Within r2SCAN+rVV10, a Pb dopant on a Bi site (PbBi) (6-fold site) in BiSbTe3 in Pmn21, No. 31 (1 in every 8 substituted) is found to have a calculated widest gap near the Fermi level of 0.537 eV and a calculated gap between filled and empty levels of 0.000 eV.
Within SevenNet-l3i5 (machine-learned potential), a neutral Ru-on-Pt antisite (next to 8 Al and 2 Cu) in RuPt2CuAl8 in P422 (24-atom cell, from the pure elements) is found to have a formation energy of 0.51 eV.
Within r2SCAN meta-GGA, the (010) surface of MgBe2Te3 in Cc (12.6 Å film) is found to have a calculated band gap of 2.53 eV.
Within r2SCAN meta-GGA, a P dopant on an O site (PO) in spinel GeCu2O4 (1 in every 16 substituted) (remark: doubtful: the moment doesn't fit the electron count, so bands are partly filled on this k-mesh) is found to have a net spin moment of the cell of 0.875 μB and a largest spin moment on one atom of 0.676 μB.
Within r2SCAN+D3(BJ), the (010) face of Cd2HgS2Se in Imm2, No. 44 (4.2 Å slab) is found to have an electron affinity of 3.88 eV.
Within SCAN, the (100) face of KP in P212121, No. 19 (12.0 Å slab) is found to have an electron affinity of 2.43 eV.
Neutral Au on the La site (AuLa) in La2AgAu3Sn4 in P-4m2, No. 115 (supercell size: 30 atoms, reference: pure elements) was studied in optPBE-vdW (remark: doubtful: it includes the strain energy of another functional's geometry), where its formation energy equals 3.44 eV.
In experiments on undoped Zn4B6O13 (I-43m), the band gap is 5.8 eV. Within HSE12, a Se dopant on an O site (SeO) (4-fold site) in Zn4B6O13 in I-43m, No. 217 (x_Se = 3.85%) is found to have a calculated widest gap near the Fermi level of 5.524 eV and a calculated gap between filled and empty levels of 5.524 eV.
A neutral C vacancy (site 5 of 5) in Ti2Zr2MoC5 in R3m (40-atom cell) was studied in r2SCAN meta-GGA, where its mean outward shift of the defect site's first shell of neighbours equals 0.083 Å and its largest shift of a host atom equals 0.133 Å.
The (100) face of ordered Ga0.5Al0.5Sb in Pmn21, No. 31 (8.7 Å slab) was studied in r2SCAN meta-GGA, where its electron affinity equals 3.83 eV.
A F dopant on a C site (FC) in HfRu3C in Pm-3m, No. 221 (1 in every 8 substituted) was studied in HSE06 hybrid DFT, where its density of states within about 0.4 eV of the Fermi level equals 0.403 states/eV per atom.
NiCu2Al3 in P4/mmm, No. 123 was studied in MS-B86bl, where its density of states within about 0.4 eV of the Fermi level equals 0.229 states/eV per atom.
The (001) surface of HgP2 in P43212 (19.6 Å film) was studied in DFT-LDA, where its calculated smallest direct gap equals 1.576 eV.
Within HSE06 hybrid DFT, the (001) face of MgAgBi in P4/nmm, No. 129 (20.6 Å slab) (remark: doubtful: it includes the strain energy of another functional's geometry) is found to have a surface energy of 0.30 J/m².
Within HSE06 hybrid DFT, the (11-20) face of Ti2InN MAX phase (7.6 Å slab) is found to have a density of states within about 0.2 eV of the Fermi level of 0.422 states/eV per atom.
BaSn2O3 in Imma was studied in GGA-PBEsol, where its formation energy equals -1.88 eV per atom.